Calculated properties

When an O atom (bonded to 2 In, 1 Ga and 1 Zn at 1.94 to 2.28 Å) in glassy InGaZnO4 (pristine structure from quench run 2) is calculated with r²SCAN with semicore states (remark: such values missed their lab check; a learned potential made the glass; the sign means little, as η is near 1), the ¹⁷O quadrupolar coupling constant C_Q is 2.00 MHz.